Calculated properties

Within LAK, LiPbH3 (Pm-3m) is found to have a computed Eg of 0.25 eV.